- monoclinic Sc3In2Al3N8 (scandium indium aluminum nitride) [C2/m, #12], C2/m ordering, 67% unlike pairs: HSEsol (remark: doubtful: it includes the strain energy of another functional's geometry) energy relative to the C2/m order with 33% unlike pairs 11.05 meV/atom